β-trisilicon tetranitride, Agᵢ, charge -1, atom: N with 3 Si at 1.72 to 1.83 Å, 4.3 Å from the defect / PBEsol ΔSCF on r2SCAN geometries (remark: such values missed their lab check) / N 1s core-level shift relative to the same site in the perfect crystal -0.78 eV / N 1s core-level binding energy shift relative to the average over N sites in the perfect crystal -1.07 eV
AlN(10-10) passivated with one NH₂ group on every outermost Al and one H atom on every outermost N, band of the Al-N stretch of NH2 bonded to Al (mixed with the rock of NH2 bonded to Al; motion of the slab's own bonds; the higher in wavenumber of 2 such; one mode per cell) at the reacting site before the step N-H* + MoO2Cl2 → N-MoO2Cl* + HCl, 0.9 nm² cell / r2SCAN+rVV10 (remark: not checked against measurements) / IR band intensity per simulation cell (electric field along the surface normal) 42 km/mol
ferroelectric orthorhombic zirconium(IV) oxide, P_Zr / r2SCAN meta-GGA / Bader charge of the P atom in charge state +1 3.86 e / Bader charge of the P atom in charge state -1 2.32 e
gas-phase electron-impact dissociative ionization SiH₂ClI + e⁻ → I⁺ + SiH₂Cl + 2e⁻ / B2GP-PLYP-D3(BJ)//ωB97X-D3(BJ) (remark: not checked against measurements) / thermodynamic threshold energy at 0 K 13.40 eV
diamond cubic elemental silicon (Fd-3m), (Cuᵢ–Zn_Si) defect complex, charge 0, spin 1/2, about Cs symmetry, nucleus: Si with 4 Si at 2.36 to 2.37 Å, 2.36 Å from the atom with the most spin, mean of 2 alike / HSE06 hybrid DFT (remark: the isotropic part lacks core polarization) / isotropic hyperfine constant a(²⁹Si) -6.37 MHz / ²⁹Si anisotropic hyperfine parameter b (with A∥ = a + 2b) -4.20 MHz
β-PbF₂ (111) facet, reaction Pb* + F* + CH4(g) → Pb(CH3)* + HF(g) at a top Pb atom (originally bonded to 7 F), 1.35 nm² cell / r2SCAN+rVV10 (remark: not checked against measurements) / ΔE_rxn for the ligand-uptake step 2.30 eV
Rh (elemental rhodium) (Fm-3m), C interstitial migration, at the highest saddle for diffusion in three dimensions, C next to 4 Rh / r2SCAN meta-GGA / shortest carbon-rhodium distance 1.83 Å / C offset from the nearest ideal Rh position 1.56 Å / jump length λ of the carbon atom 1.64 Å
amorphous In-Ga-Zn oxide (In:Ga:Zn = 1:3:6), Zn atom (with a share of the trapped electrons; neighbours O at 1.99, 2.00 and 2.07 Å; nearest metal Zn at 2.50 Å; 1.88 Å from the defect) at an O vacancy (charge 0; the missing O was bonded to 1 Ga and 3 Zn; nearest metals Zn at 1.5 Å, Zn at 1.6 Å, Zn at 1.9 Å, Ga at 2.6 Å and Zn at 3.1 Å) / r2SCAN meta-GGA (remark: such values missed their lab check; a learned potential made the glass; includes a lasting rearrangement of the glass) / QCC C_Q for Zn-67 -15.3 MHz / EFG tensor asymmetry 0.82
HfN (hafnium(III) nitride) (Fm-3m), Zn_Hf / RPBE on r2SCAN geometries (remark: not checked against measurements) / heat of solution of zinc (references: bulk Zn and bulk Hf) 3.11 eV
Al-doped (10-13)[1-210] symmetric tilt GB in hcp Ru, one solute atom per 0.67 nm² / RPBE (remark: only its sign in r2SCAN was checked against measurements) / Rice-Wang change in cleavage work per impurity atom (negative when embrittling), impurity at its minimum-energy site on either cleaved surface -0.60 eV
dissociative electron ionisation of isolated Hf(SiH₃)Cl₃ (products: HfCl₃, SiH₃⁺, 2 e⁻) / CCSD(T)//ωB97X-D3(BJ) (remark: not checked against measurements) / thermodynamic threshold energy at 0 K 10.74 eV
AlSb (F-43m), Sn on Sb's site, with the pure elements as reservoirs / rev-vdW-DF2 with HSE06 band edges (remark: not checked against measurements) / energy of defect formation with the Fermi level at the gap centre 0.78 eV / favoured charge state with the Fermi energy at the middle of the band gap -1 e
H migration at Cu(111) (toward the bulk), 2.0 H atoms/nm², from its most stable site up to 2.15 Å deep to that 2.15 to 4.3 Å deep / BEEF-vdW on rescaled rev-vdW-DF2 geometries / effective barrier for the overall process, ZPE not included 0.30 eV
LiF (lithium fluoride) (Fm-3m), (110) cleavage, cut between atomic planes 1.41 Å apart, with Li and F outermost on both sides / r2SCAN meta-GGA / rigid-body separation energy E_sep at a crack opening of 0.15 Å 0.071 J/m2 / rigid-body separation energy E_sep at a crack opening of 0.3 Å 0.240 J/m2 / rigid-body separation energy E_sep at a crack opening of 0.45 Å 0.453 J/m2 / rigid-body separation energy E_sep at a crack opening of 0.56 Å 0.619 J/m2 / rigid-body separation energy E_sep at a crack opening of 0.6 Å 0.680 J/m2 / rigid-body separation energy E_sep at a crack opening of 0.8 Å 0.967 J/m2
amorphous InGaZnO₄, O atom (bonded to 1 In, 1 Ga and 2 Zn; 3.06 Å from the defect) at an O vacancy (charge 0; the missing O was bonded to 1 Ga and 2 Zn; nearest metals Ga at 1.5 Å, Zn at 1.5 Å, Zn at 2.2 Å, Ga at 3.2 Å and Ga at 3.6 Å) / r2SCAN meta-GGA (remark: not checked against measurements; a learned potential made the glass; with the core hole its sign may differ) / initial-state contribution to the O 1s binding energy shift from the average over O atoms in the defect-free film -0.14 eV / initial-state O 1s core-level binding energy shift relative to the same atom in the defect-free structure -0.14 eV
a-Al₂O₃ with a surface OH coverage of 7.2 per nm², reaction [C5H7O2]* + Mo(cht)(CO)3 → [C5H7O2]Mo(cht)(CO)2* + CO (Mo(cht)(CO)3 = tricarbonyl(cycloheptatriene)molybdenum) at a full inhibitor layer of acetylacetone (enol) (bound by Hacac + OH* → C5H7O2* + H2O; 3.6 per nm²), less one molecule per cell,, 1.11 nm² cell / ωB97M-V//r2SCAN+rVV10 (remark: not checked against measurements; one patch of a glass that a learned potential made; the slab has a lower form) / energy of the adsorbed products relative to the separated reactants 0.17 eV / overall reaction energy, separated reactants to separated products 0.52 eV